Calculated properties

| crystal | space group | system | method | remark | surface energy [J/m²] |
|---|---|---|---|---|---|
| (001) AgAsO₂ surface | C2 | 12.6 Å film | SevenNet-l3i5+D3(BJ) (machine-learned potential) | - | 0.5 |
| MoCoSi | Pnma | (100) surface, 12.1 Å film | GGA-PBEsol | doubtful: it includes the strain energy of another functional's geometry | 3.5 |
| (110) chalcopyrite AgGaS₂ surface | - | 10.0 Å film | PBE+D3(BJ) | doubtful: it includes the strain energy of another functional's geometry | 0.6 |
| (110) FeCo₂NiB₂ surface | Fmm2 | 3.6 Å film | BLYP | doubtful: it includes the strain energy of another functional's geometry | 1.7 |
| (100) IrPtGeSi surface | Pmn2₁ | 5.4 Å film | optB88-vdW | doubtful: it includes the strain energy of another functional's geometry | 1.7 |
| (112̄0) ScAuGe surface | P6₃mc | 4.3 Å film | GGA-PBEsol | doubtful: the cells may differ in a second way, such as a distortion that only some of them made, so their differences needn't come from the stated change | 1.4 |
| CrF2 | P21/c | (010) surface, 9.3 Å film | PET-OMat-S (machine-learned potential) | - | 0.7 |
| (001) MoPt₂ surface | Immm | 4.1 Å film | GGA-PBEsol | - | 2.8 |